Simulation summary

LDA gives Ba4Se2STe (Pmmm) an energy of mixing from Ba4Se3Te and Ba4S3Te in the Pmmm structure of -5.242 meV/atom.